Formula & Space group & System & Functional & Remark & Result \\
\hline
Hf6ZrN7 & C2/m & O substituting for N (site 3 of 4), 1 in 21 & r2SCAN+rVV10 & - & electronic DOS in a window of about ±0.4 eV centered on the Fermi energy 0.300 states/eV per atom \\
AgAu$_{3}$Hg$_{4}$Se$_{2}$S$_{2}$ & P1 & - & GGA-PBEsol & - & V/N 24.6 Å3/atom \\
Mn$_{12}$Si$_{3}$Ge & Pm-3m & - & r²SCAN & doubtful: the cells may be in different spin or electronic states, so their differences needn't come from the stated change & ρ$_{calc}$ 7.744 g/cm3; mean nearest-neighbour distance 2.411 Å; lattice parameter along the a axis 5.593 Å; mean bond length at the Ge site for 8-fold coordination 2.445 Å; mean bond length at the Si site for 8-fold coordination 2.415 Å \\
YScN$_{2}$ (110) & I4$_{1}$/amd & 6.6 Å thick film & r2SCAN+D3(BJ)-ATM & - & electron affinity (EA) 1.73 eV \\
Li2HgSiSe4 & I-42m & (100) surface, 5.7 Å film & DFT-LDA & - & electron affinity (EA) 3.98 eV \\
RbAuSeS2 & C2/c & (100) surface, 12.1 Å film & MS0 & - & electron affinity (EA) 3.11 eV \\
Zr$_{4}$IrPt & P4/mcc & - & HSEsol & doubtful: the average over energy may be far from the value at the Fermi level itself, and can even change the other way & electronic DOS in a window of about ±0.4 eV centered on the Fermi energy 0.883 states/eV per atom \\
Ta$_{2}$Nb$_{2}$Ru (101) & I4/mmm & 9.4 Å thick film & HISS & - & work function 3.38 eV \\
NaPb$_{2}$O$_{6}$I & P2$_{1}$/c & - & GGA-PBEsol & - & computed largest gap near E$_{F}$ 2.606 eV; computed E$_{LUMO}$ − E$_{HOMO}$ 2.606 eV \\
tetragonal YNbO$_{4}$ & I4$_{1}$/a & - & HSE & - & E$_{f}$ -3.31 eV/atom \\
Pb$_{4}$SnSe$_{2}$Te$_{3}$ (100) & I4mm & 6.7 Å thick film & HSEsol & - & computed band gap E$_{g}$ 0.50 eV \\
RbKAlF$_{5}$ & Pmmm & neutral Rb interstitial (Rb$_\text{i}$), pure-element reservoirs, 32-atom supercell & r²SCAN & - & ΔE$_{f}$ 1.34 eV \\
CdPtRh$_{2}$O$_{6}$ & Cmmm & N-for-O substitution (N$_\text{O}$) (2-fold site), site fraction 1/24 & PBEsol+DMFT & - & largest long-lived d-shell local moment in the paramagnetic state 0.245 Bohr magnetons; largest equal-time local magnetic moment of any d shell 1.349 Bohr magnetons \\
AgCuSnTe3 & P21/m & (010) surface, 8.6 Å film & GGA-PBEsol & - & specific surface energy 0.38 J/m2 \\
Co$_{3}$CuAl$_{4}$ (110) & P4/mmm & 10.0 Å thick film & BEEF-vdW & - & electronic DOS in a window of about ±0.2 eV centered on the Fermi energy 0.607 states/eV per atom \\
TaRu2Rh & P4/mmm & neutral Ta vacancy, 32-atom cell, from the pure elements & r²SCAN & - & ΔE$_{f}$ 4.91 eV \\